Formula  Symmetry  Theory  ρλ along the worst axis [×10⁻¹⁶ Ω m²]  Degree of spin polarization of the current [%]
tetragonal YFe$_2$Co$_9$  P4/mbm  r2SCAN  14.7  80